crystal & symmetry & functional & result \\
\hline
monoclinic Al$_{2}$SrTeO$_{6}$ & C2/c & DFT-r2SCAN & mean Bader basin volume (Sr) 16.2 Å³; mean Bader basin volume (Al) 3.6 Å³; mean Bader basin volume (Te) 16.7 Å³; mean Bader basin volume (O) 16.5 Å³ \\
orthorhombic ZnSc$_{2}$Y & Immm & DFT-r2SCAN & field gradient Vzz (Y) 4.87 ×10²¹ V/m²; field gradient's asymmetry (Y) 0.69; field gradient Vzz (Sc) 3.26 ×10²¹ V/m²; field gradient's asymmetry (Sc) 0.14; quadrupole coupling size (Sc) 17.4 MHz; highest NQR line (Sc) 3.71 MHz \\
rhombohedral AlSiPo & R-3m & r2SCAN+rVV10 & energy of formation -0.12 eV/atom \\
PtCu6 & R-3m & DFT-r2SCAN & elastic constant (C11) 280 GPa; elastic constant (C12) 136 GPa; elastic constant (C13) 109 GPa; elastic constant (C33) 313 GPa; elastic constant (C44) 34.4 GPa; elastic constant (C14) 49.3 GPa \\
orthorhombic Pd$_{2}$BaSi & Cmcm & DFT-r2SCAN & field gradient Vzz (Ba) -15.2 ×10²¹ V/m²; field gradient's asymmetry (Ba) 0.63; quadrupole coupling size (Ba) 86.6 MHz; highest NQR line (Ba) 46.0 MHz; field gradient Vzz (Pd) 11.1 ×10²¹ V/m²; field gradient's asymmetry (Pd) 0.43 \\
tetragonal Al$_{2}$Ir$_{2}$MnTi$_{2}$Mg & P-4m2 & DFT-r2SCAN & net moment 0.00 μB/atom \\
C16H30NiO6 & P-1 & r2SCAN+rVV10 & volume 8.0 Å³/atom \\
tetragonal Pd$_{5}$MnP & P4/mmm & DFT-r2SCAN & mean Bader basin volume (Mn) 11.1 Å³; mean Bader basin volume (Pd) 16.2 Å³; mean Bader basin volume (P) 12.2 Å³ \\
tetragonal Hg$_{6}$TlSe$_{4}$Br$_{5}$ & I4/m & r2SCAN+rVV10 & energy of formation -0.50 eV/atom \\
orthorhombic BiSr$_{3}$As & Pmmn & r2SCAN+rVV10 & mean Bader basin volume (Sr) 22.7 Å³; mean Bader basin volume (Bi) 64.1 Å³; mean Bader basin volume (As) 47.1 Å³ \\
tetragonal Ga$_{4}$BaSb$_{2}$O$_{12}$ & I4/m & DFT-r2SCAN & field gradient Vzz (Ba) 13.7 ×10²¹ V/m²; field gradient's asymmetry (Ba) 0.00; quadrupole coupling size (Ba) 78.1 MHz; highest NQR line (Ba) 39.0 MHz; field gradient Vzz (Ga) 2.51 ×10²¹ V/m²; field gradient's asymmetry (Ga) 0.34 \\
trigonal CaSnP$_{2}$O$_{8}$ & P-3 & DFT-r2SCAN & bulk over shear modulus 2.13; longitudinal sound speed 4.96 km/s; transverse sound speed 2.66 km/s; mean sound speed 2.97 km/s; Debye temperature 385 K; minimum lattice thermal conductivity 1.1 W/(m K) \\
monoclinic PuScRb$_{2}$Te$_{4}$ & P2/m & r2SCAN+rVV10 & calculated least direct gap 0.82 eV; calculated band gap with spin-orbit coupling 0.64 eV \\
trigonal Cd$_{2}$K$_{3}$CsH$_{8}$ & P-3m1 & DFT-r2SCAN & nearest neighbours (Cd–H) 1.79 Å; nearest neighbours (K–H) 2.46 Å; nearest neighbours (Cs–H) 2.97 Å \\
SrPdAgGa2 & P4/nmm & DFT-r2SCAN & mean Bader basin volume (Sr) 19.1 Å³; mean Bader basin volume (Pd) 22.3 Å³; mean Bader basin volume (Ag) 25.1 Å³; mean Bader basin volume (Ga) 19.1 Å³ \\
orthorhombic CrGa$_{2}$SbO$_{8}$ & Cmmm & r2SCAN+U & mean Bader charge (Ga) 2.06 e; mean Bader charge (Cr) 2.23 e; mean Bader charge (Sb) 3.10 e; mean Bader charge (O) -1.18 e \\
TaW & Imma & DFT-r2SCAN & elastic constant (C44) 105 GPa; elastic constant (C55) 82.5 GPa; elastic constant (C66) 83.3 GPa \\
monoclinic N$_{2}$H$_{8}$S$_{2}$O$_{8}$ & P2$_{1}$/c & r2SCAN+rVV10 & mean Bader charge (N) -1.15 e; mean Bader charge (H) 0.51 e; mean Bader charge (S) 3.96 e; mean Bader charge (O) -1.21 e \\
triclinic C$_{12}$H$_{14}$N$_{2}$OS & P-1 & r2SCAN+rVV10 & mean electron mass 11.00 m_e \\
tetragonal BiSn$_{3}$Pd$_{4}$Sr$_{2}$ & P-4m2 & DFT-r2SCAN & energy of formation -0.71 eV/atom \\
cubic TlFrCl$_{3}$ & Fm-3m & r2SCAN+rVV10 & energy of formation -1.60 eV/atom \\
tetragonal Al$_{2}$ZnMg$_{2}$ & P4/mbm & DFT-r2SCAN & colour CIELAB (L*) 91; colour CIELAB (a*) 0.00; colour CIELAB (b*) 0.00; colour CIELAB (C*) 0.00 \\
Tl3Nd2TbTe6 & C2/m & r2SCAN+rVV10 shifted to the HSE06 gap & refractive index at 589 nm (along b) 3.55; refractive index at 589 nm (at 4° from a) 3.55; refractive index at 589 nm (nearly perpendicular to the ab plane) 3.58 \\
monoclinic NpPO$_{4}$ & P2$_{1}$/c & DFT-r2SCAN & hole mass (along b) 31 m_e; hole mass (at 15° from c) 34 m_e \\